DFT results

- gaseous POBr, name: bromooxophosphorus: ωB97M-V//ωB97X-D3(BJ) weight of P-centered 3p orbitals in the relaxed anion's excess-electron orbital 68 %, weight of O-centered 2p orbitals in the relaxed anion's excess-electron orbital 23 %, weight of Br-centered 4p orbitals in the relaxed anion's excess-electron orbital 5 %, rms radius of the anion orbital holding the extra electron after geometry relaxation 1.7 angstrom
- gaseous Ni(CO)3(PF3), name: tricarbonyl(trifluorophosphine)nickel: ωB97M-V//ωB97X-D3(BJ) weight of P-centered 3p orbitals in the relaxed anion's excess-electron orbital 55 %, weight of F-centered 2p orbitals in the relaxed anion's excess-electron orbital 18 %, weight of C-centered 2p orbitals in the relaxed anion's excess-electron orbital 8 %, weight of O-centered 2p orbitals in the relaxed anion's excess-electron orbital 5 %, excess-electron MO fraction outside the free atoms' occupied AO shells (optimized anion) 6 %, rms radius of the anion orbital holding the extra electron after geometry relaxation 2.0 angstrom